Computed values

gas-phase protolysis MoCp(CO)2(NO) + HCOOH → Mo(HCOO)(CO)2(NO) + CpH / PW6B95-D3(BJ)//ωB97X-D3(BJ) (remark: the same calculation in ωB97M-V missed its lab check on transition metals' reaction enthalpies) / enthalpy of reaction at 298 K: 97.7 kJ/mol
gas-phase reaction H2O + Si(NH2)4 → NH3 + Si(OH)(NH2)3, second reactant: a molecular model of an amino group; surface modeled: silicon nitride / PBE0-D3(BJ)//ωB97X-D3(BJ) (remark: not checked against measurements) / enthalpy of reaction at 298 K: -42.1 kJ/mol
gas-phase reaction W(OEt)5 → W(OH)(OEt)4 + C2H4 / ωB97M(2)//PBE0-D3(BJ) (remark: not checked against measurements) / reaction enthalpy at 298 K: 64.5 kJ/mol
gas-phase reaction WF6 + cyclo[NHSiH2NHSiH2] → W(NHSiH2NHSiH2F)F5, second reactant: a molecular model of a silazane ring of two Si; surface modeled: silicon nitride / PBE0-D3(BJ)//ωB97X-D3(BJ) (remark: not checked against measurements; a structure keeps a stray imaginary mode) / enthalpy of reaction at 298 K: -135.6 kJ/mol